First-principles data

an N vacancy near the interface of SiO2 on Si3N4 (model 2) (1.2 Å into the amorphous Si3N4 from interface 2, at a site bonded to 3 Si) was studied in TASK (remark: one site in one model; the defect moves or rebonds away from this site; the same calculation in HSE06 missed its lab check), where its effective correlation energy U (charge 0) equals -1.25 eV.